Simulation summary

Crystal & Space group & Method & Formation enthalpy [eV atom⁻¹] \\
\hline
ThZr2Co9 & R-3m & r²SCAN & -0.14 \\
NaSrAs & P-62m & r²SCAN & -1.07 \\
Zn3Cr3O8 & R-3m & HSE & -1.91 \\
PuCo2B2 & I4/mmm & r²SCAN & -0.40 \\
TiGeSi & Fdd2 & GGA-PBEsol & -0.57 \\
Cu2B2Se3S & C2 & HSE & -0.29 \\
BaCaSn & Pnma & HSE & -0.77 \\
CaPd3P2 & C2/m & r²SCAN & -0.83 \\